compound & symmetry & functional & volume [Å³ per atom] \\
\hline
GaAlS3 & Cc & PET-OMat-S (machine-learned potential) & 22.7 \\